Calculated properties

- an O vacancy with added NH near the interface of monoclinic HfO2(001) on amorphous SiO2, 0.7 Å into the monoclinic HfO2 from interface 1: hybrid DFT (HSE06) (remark: one site in one model; the passivant doesn't stay bonded at the defect) total spin magnetization in charge state -2 0.00 μB
- zinc-blende CdTe (F-43m), Ti on Cd's site, net spin 1 μB at charge +1 and 2 μB at charge 0: hybrid DFT (HSE06) charge-state transition level (+/0) referenced to the VBM 0.73 eV, charge-state transition level (+/0) under the CBM 0.79 eV
- alpha-Ga2O3 (R-3c), Zn on Ga's site, charge +1, 2 unpaired electrons, no free-carrier scattering, 1e20 defects/cm³, 300 K, relaxation-time approximation: PBEsol (partly with r²SCAN force constants) + T-matrix and Boltzmann transport (remark: the same calculation in r2SCAN missed its lab check on dopants that give free carriers; the defect's scattering is probably a little low; leaves out scattering by the defect's spin or reorientation; the change in the bonds probably reaches beyond the atoms calculated; sensitive to a small gap between the defect's levels) frequency below which phonons carry 50% of the heat 2.4 THz, phonon mean free path Λ corresponding to a normalized cumulative thermal conductivity of 50% 63 nm
- formation of PtF$_{5}$ and SiCl$_{3}$F from PtF$_{6}$ and SiCl$_{3}$ via gas-phase abstraction: ωB97X-D3(BJ) ΔS of reaction at 1 bar and 298 K 13.2 J/(mol K), zero-point vibrational energy contribution to the heat of reaction 0.6 kJ/mol
- cubic Rh (Fm-3m), W randomly substituted for Rh, 12.0 defects per 100 lattice sites: DFT (PBEsol) typical W–W nearest-neighbor distance 2.85 Å, typical nearest-neighbor distance from W to Rh 2.61 Å, typical Rh–Rh nearest-neighbor distance 2.65 Å
- rhombohedral LaAlO$_{3}$ (R-3c), bismuth-for-aluminum substitution, total magnetic moment 0 μB for q = +2 and 1 μB for q = +1: DFT (r2SCAN) (remark: one charge is never the lowest (negative U); this method missed its lab check) charge-state transition level (2+/+) referenced to the VBM 2.28 eV, charge-state transition level (2+/+) under the CBM 2.11 eV
- amorphous indium-zinc oxide (5:1 In:Zn), O atom (neighbours In at 2.22 Å (which has 6 O), In at 2.22 Å (5 O), In at 2.25 Å (6 O), In at 2.29 Å (5 O); 2.43 Å from the defect) at an O vacancy (charge +2; the missing O was bonded to 3 In; nearest metals In at 2.3 Å, In at 2.4 Å, In at 2.4 Å, In at 3.2 Å and In at 3.5 Å): HSE06 on r²SCAN geometries (remark: such values missed their lab check; a learned potential made the glass) nuclear quadrupole coupling constant C_Q of ¹⁷O -2.78 MHz, asymmetry parameter of the nuclear quadrupole interaction 0.65
- interstitial C near the interface of SiO2 on the polar faces of 4H-SiC (model 3), 1.5 Å into the 4H-SiC from interface 1, the Si face, (0001), of 4H-SiC against SiO2, bonded to 2 C + 1 Si at charge +2, bonded to 1 C + 3 Si at charge -2: HISS (remark: one site in one model; its depth differs with its charge; the same calculation in HSE06 missed its lab check) defect level (0/-1) above E$_{V}$ of 4H-SiC 2.89 eV, defect level (-1/-2) above E$_{V}$ of 4H-SiC 3.65 eV
- amorphous Hf2Si2O5N2, reaction Si-O + HCl → Si-Cl + H-O of one molecule with one Si-O bond, at one 1.6 Å bond picked for a low transition state and for a low product, with the attacked Si bonded to 3 O and 1 N, and the leaving O to 1 Si and 1 Hf at an angle of 137° to the bond: transition-state theory on r²SCAN+rVV10 (remark: not checked against measurements; a learned potential made the glass; may be several orders of magnitude too high; the search is unsure in glasses with a metal; includes the molecule's move from another atom, where it may react more easily; the attacked bond doesn't fully break; a higher saddle may lie on the way; no tunnelling or back reaction) log10 of the rate constant in s⁻¹ from the pre-reaction complex at 25 °C 6.4
- cubic ZrC (Fm-3m), manganese-for-carbon substitution, rich limits from the elemental reference phases or the onset of spontaneous vacancy formation, neglecting secondary compound phases: DFT (r2SCAN) (remark: not checked against measurements) dissolution energy of Mn from bulk Mn (Zr-rich) 4.61 eV, dissolution energy of Mn from bulk Mn (C-rich) 5.76 eV
- rutile SnO2 (P42/mnm), Ga on Sn's site next to Ta on Sn's site, charge +1, spin 1/2, about Cs symmetry, nucleus: Sn with 6 O at 2.05 to 2.09 Å, 4.73 Å from the atom with the most spin, mean of 2 alike: hybrid DFT (HSE06) N↑ − N↓ in the atom's Voronoi cell 0.000 electrons, d contribution to the site's PAW-sphere spin magnetisation 0.001 electrons
- gaseous SiH3I, name: iodosilane: binary-encounter-Bethe (BEB) theory on G0W0 levels//ωB97X-D3(BJ) (remark: this method missed its lab check) peak electron-impact TICS 10.2 Å²
- hexagonal GaN, defect pair of a sulfur-for-nitrogen substitution and a cadmium-for-gallium substitution, charge +1, spin 1/2, about C1 symmetry, nucleus: N with 3 Ga at 1.90 to 1.92 Å and 1 Cd at 2.10 Å, 3.63 Å from the atom with the most spin: r²SCAN on HSE06 geometries (remark: in a test radical the isotropic part was over 25% off the all-electron value) ¹⁴N isotropic hyperfine coupling constant 4.53 MHz, ¹⁴N anisotropic hyperfine constant b (A∥ = a + 2b) 4.09 MHz
- dissociation of adsorbed BH$_{3}$ into adsorbed BH$_{2}$ and H on F-precovered Mo(321) (10.8 F atoms per nm²), 1.11 nm² surface supercell: r²SCAN+rVV10//rev-vdW-DF2 (remark: the same calculation in rev-vdW-DF2 missed its lab check on clean surfaces' barriers; the layer rearranges into a higher form than its reference, and a lower one may exist) energy barrier for the surface reaction from the adsorbed initial state 0.14 eV
- Ni(111) (clean surface), C atom (in C2H5S; bonded to 3 H and C) of reacted EtSH (split into C2H5S (on Ni) and H (on Ni)), adsorbed at an areal density of 1.20/nm²: r²SCAN on r²SCAN+rVV10 geometries (remark: other products may be lower) ground-state q$_{Bader}$(C) 0.01 e
- TiN(111), with a full layer of NH in the places of the next N, surface N atom (bonded to 3 Ti, and to Al of the adsorbate; level with the adsorbate-free surface's top heavy atom) beside the adsorbed product of the step N-H* + AlMe2(OiPr) → N-AlMe(OiPr)* + CH4, coverage 1.08 per nm²: PBEsol ΔSCF on r²SCAN+rVV10 geometries (remark: its lab check passed, but had no case like this; an idealized termination; the product may have lower forms) N 1s core-level binding energy relative to E$_{F}$ (calibrated against one experimental peak) 396.11 eV, binding energy offset of the nitrogen 1s photoemission peak from the substrate's own peak -1.33 eV
- amorphous indium-gallium oxide (1:5 In:Ga), Ga atom (bonded to 4 O; 2.38 Å from the defect) at an O vacancy (charge +2; the missing O was bonded to 3 Ga; nearest metals Ga at 1.4 Å, Ga at 2.2 Å, Ga at 2.4 Å, Ga at 3.4 Å and Ga at 3.5 Å): DFT (r2SCAN) (remark: such values missed their lab check; a learned potential made the glass; the structure isn't a minimum in HSE06; includes a lasting rearrangement of the glass) ⁷¹Ga NMR quadrupolar coupling parameter C_Q 35.3 MHz, asymmetry parameter of the nuclear quadrupole interaction 0.23
- hydroxyl-terminated α-Al$_{2}$O$_{3}$(1-102) (4.1 terminal + 4.1 bridging OH per nm²), ordered monolayer of the aminosilane C22H49NSi (O-H* + R-SiMe2(NMe2) → O-SiMe2R* + HNMe2, R = octadecyl), 2.05 molecules/nm², 1 per cell: r²SCAN+rVV10 on rev-vdW-DF2 geometries (remark: this kind of calculation missed its lab check; such changes were mostly too negative) work function shift ΔΦ on coating (vacuum-level step, excluding band bending) 0.10 eV
- gaseous FeI(CO)4, name: tetracarbonyliodoiron: G0W0@ωB97X-D3(BJ)//ωB97X-D3(BJ) (remark: not checked against measurements) ionisation energy of occupied level 7, counted from the highest, degenerate levels grouped 9.4 eV, ionisation energy of occupied level 8, counted from the highest, degenerate levels grouped 9.9 eV, ionisation energy of occupied level 9, counted from the highest, degenerate levels grouped 9.9 eV, ionisation energy of occupied level 10, counted from the highest, degenerate levels grouped 10.0 eV, ionisation energy of occupied level 11, counted from the highest, degenerate levels grouped 10.1 eV, ionisation energy of occupied level 12, counted from the highest, degenerate levels grouped 10.3 eV
- the reaction SiHC(CH3)(NCH3)2* → Me-amd* + SiH* on Co(0001), Me-amd: N,N'-dimethylacetamidinate: optB88-vdW//rev-vdW-DF2 (remark: not checked against measurements) ΔE of reaction with adsorbates at infinite separation -1.68 eV
- an O vacancy with added N near the interface of amorphous HfO2 on amorphous InGaZn4O7, 1.0 Å into the amorphous HfO2 from interface 1: DFT (r2SCAN) (remark: one site in one model; the defect moves or rebonds away from this site; a lower structure may be missing; includes a wider rearrangement of the stack; not checked against measurements) N binding energy with E$_{F}$ at the valence band edge of a-InGaZn$_{4}$O$_{7}$ (free-atom reference, positive = bound) 3.84 eV, N binding energy with E$_{F}$ at midgap of a-InGaZn$_{4}$O$_{7}$ (free-atom reference, positive = bound) 1.86 eV
- bare cubic TaN(100), distorted, O atom (bonded to N, and to Ta of the surface) of intact adsorbed NO, coverage 0.65 per nm²: PBEsol ΔSCF on r²SCAN+rVV10 geometries (remark: its lab check passed, but had no case like this; the thin slab distorts; the surface is metastable, as it has a lower form; the slab is probably too thin, so it may be 0.4 eV off; a bond of the surface opens) O 1s core-level binding energy relative to E$_{F}$ (calibrated against one experimental peak) 532.00 eV
- V_O in amorphous In-Ga-O (In:Ga = 2:1 at. ratio): HISS (remark: a learned potential made the glass; not checked against measurements; some of its traps are shallow in r2SCAN, and may ionise in a larger cell; leaves out sites that trap nothing; at some sites another trap is over 1 eV lower) SD of the (+2/0) CTL over sites 0.42 eV, standard deviation over sites of the transition level ε(+2/0), including any exothermic hop at each charge 0.37 eV
- monoclinic ZrO2 (P21/c), Ag on Zr's site, net spin 0 μB at charge -1 and 1 μB at charge -2: DD-r²SCAN charge-state transition level (−/2−) referenced to the VBM 2.31 eV, charge-state transition level (−/2−) under the CBM 3.70 eV
- bare GaAs(110) slab, etch step *AsH2 + *AsH → *As + AsH3(g) (AsH3 forming from AsH2 and a neighbouring AsH; once the site has reacted with 3 HBr), 1.35 nm² supercell: HSE06-D3(BJ)//r²SCAN+rVV10 (remark: not checked against measurements; the initial surface may have a lower form; the product's form varies between like surfaces) ΔE$_{r}$ (final state: separated products) 1.59 eV, reaction energy to the adsorbed products, before desorption 0.37 eV
- non-crystalline In–Ga–Zn oxide with [In]:[Ga]:[Zn] = 1:4:1, O atom (bonded to 1 In and 2 Ga; 3.59 Å from the defect) at interstitial H (charge +1; as a hydroxyl; nearest metals Ga at 2.3 Å, Ga at 2.6 Å, In at 2.7 Å, Zn at 3.0 Å and Ga at 3.2 Å): LAK on r²SCAN geometries (remark: such values missed their lab check; a learned potential made the glass) nuclear quadrupole coupling constant C_Q of ¹⁷O 4.79 MHz
- a regular Si-Si bond near the interface of SiO2 on relaxed Si0.5Ge0.5(001), 0.7 Å into the Si0.5Ge0.5 from interface 2, total charge 0, reaction: Si-Si + H2 → Si-H + H-Si: hybrid DFT (HSE06) (remark: one path at one site in one model; not checked against measurements) ΔE$_{IS}$ vs. neutral site + H$_{2}$(g) 0.33 eV, energy at the top of the minimum-energy path relative to the unreacted neutral site and isolated H$_{2}$ 2.39 eV, final-state energy on the reaction path, measured from the unreacted neutral site and isolated H$_{2}$ 1.25 eV
- 4H-SiC(0001), with one H on each top Si atom, after replacing 1.0 H per nm² by Cl, reaction H(surface) + 1/2 Cl2(g) → Cl(surface) + 1/2 H2(g), 0.98 nm² cell: RPBE//r²SCAN+rVV10 (remark: r2SCAN+rVV10 missed its lab check on metals; on the hexagonally stacked one of this polytype's two terraces) mean energy change of the reaction on going from zero to this coverage -1.53 eV
- the reaction AlH(Me-amd)* → Al(Me-amd)* + H* on Cu(111), Me-amd: N,N'-dimethylacetamidinate: RPBE//rev-vdW-DF2 (remark: this method puts whole depositions too far uphill) ΔE of reaction with adsorbates at infinite separation -0.20 eV
- amorphous Ga-Zn oxide (Ga:Zn = 5:1), Ga atom (with a share of the trapped electrons; neighbours O at 1.85, 1.91 and 1.97 Å; nearest metal Ga at 2.40 Å; 1.56 Å from the defect) at an O vacancy with one H 2.2 Å away (charge -1; as H on metal; the missing O was bonded to 2 Ga and 1 Zn; the metals nearest to the vacant site are Ga at 1.4 Å, Ga at 1.6 Å, Zn at 2.4 Å, Ga at 2.7 Å and Zn at 3.1 Å): DFT (r2SCAN) (remark: such values missed their lab check; a learned potential made the glass; metals trap two of the electrons) ⁷¹Ga NMR quadrupolar coupling parameter C_Q -26.3 MHz, asymmetry parameter of the nuclear quadrupole interaction 0.43
- cubic W (Im-3m), foreign Al atom on the (110) crystal face, substitutional Al on a mid-terrace top-layer W site of unreconstructed vicinal (5 4 -1), 11.6 Å wide terraces, one Al every 8.2 Å along the [1-11] step direction: DFT (PBEsol) z − z(unrelaxed terrace) 0.14 Å, minimum Al-W distance 2.75 Å
- anatase TiO$_{2}$, defect pair of an yttrium-for-titanium substitution and a magnesium-for-titanium substitution, charge -1, atom: O with 1 O at 1.49 Å, 1 Mg at 1.98 Å, 1 Ti at 2.02 Å and 1 Y at 2.25 Å, 2.0 Å from the defect: PBEsol ΔSCF on r²SCAN geometries (remark: such values missed their lab check) O 1s XPS chemical shift relative to the defect-free host 2.32 eV